Calculated properties

At the DFT-PBE level, a neutral N-site vacancy (next to 1 Hf and 5 Ti) in HfTi2N3 (I4/mmm, no. 139) (30-atom supercell, referenced to the pure elements) (remark: doubtful: it includes the strain energy of another functional's geometry) shows a formation energy of 3.4 eV.

At the DFT-PBE level, a VGeSi(110) slab (F222, no. 22) (4.1 Å slab) shows an electronic density of states near the Fermi level (within about 0.2 eV) of 0.647 states/eV per atom.

At the AM05 level, a neutral Li interstitial in rock salt NaCl (Fm-3m, no. 225) (32-site supercell, μ_Na at the Na-rich limit) (remark: doubtful: it includes the strain energy of another functional's geometry) shows a formation energy of 2.0 eV.

At the WC level, a neutral O-site vacancy (3-fold site) in a sheet of HAlO2 (supercell of 32 atoms) (remark: doubtful) shows an ionization potential of 6.2 eV.

According to DFT-PBEsol, an ordered AlP0.5Sb0.5(11-20) slab (P3m1, no. 156) (4.1 Å slab) has a calculated smallest valence-to-conduction band gap at the same k-point of 1.798 eV.

At the DFT (LDA) level, ZrTe2 (P-3m1, no. 164) shows a mean atomic volume of 29 Å³ per atom.

At the DFT-r2SCAN level, Nb substituting for Ti in HfZrTiN3 (P3m1) (1 in 4) shows an electronic density of states near the Fermi level (within about 0.4 eV) of 0.332 states/eV per atom.

At the PBE+D3(BJ) level, a 2D sheet of Sn3S5Se (Cm, no. 8) (number of layers: 2) (remark: doubtful) shows an ionization potential of 6.2 eV.

At the MACE-MPA-0 (machine-learned potential) level, WTaSeTe3 (Pm, no. 6) shows a mean atomic volume of 27 Å³ per atom.

According to r2SCAN+D3(BJ), Hf2SnS2Se4 (Cm) has a calculated band-gap energy of 0.8 eV.

According to GLLB-SC, a 2D sheet of SnGeSSe (Pmc2_1, no. 26) (number of layers: 3) has a directional harmonic mean hole mass ⟨1/mh*⟩⁻¹ of 0.327 m₀.

At the DFT-r2SCAN level, a neutral H interstitial in bcc Nb (supercell of 32 atoms) shows a maximum host-atom displacement of 0.075 Å.

At the PET-OMAD-S (machine-learned potential) level, a neutral N-on-C antisite defect in Ti2CN (R-3m, no. 166) (32-atom supercell, referenced to the pure elements) shows a formation energy of -2.2 eV.

At the HSE06+D3(BJ) level, an ordered Ga0.75Al0.25As(11-20) slab (P3m1, no. 156) (4.0 Å slab) shows a calculated band-gap energy of 2.5 eV. Measurements on Ga0.75Al0.25As (alloy, F-43m) find a band gap of 1.81 eV (film, 300 K, direct, reflectivity).

At the PBE+D3(BJ) level, Cl replacing Se (next to 3 Ta) in TaSnS2Se2 (P3m1, no. 156) (Cl doping level: 25%) shows an electronic density of states near the Fermi level (within about 0.4 eV) of 0.341 states/eV per atom.

According to DFT-PBEsol, CuNiZn2 (P4/mmm, no. 123) has a ρ_calc of 8.809 g/cm^3, a mean nearest-neighbour distance of 2.529 Å, a mean nearest-neighbour (NN) distance of copper for a coordination number of 12 of 2.569 Å and a mean nearest-neighbour (NN) distance of nickel for a coordination number of 12 of 2.569 Å.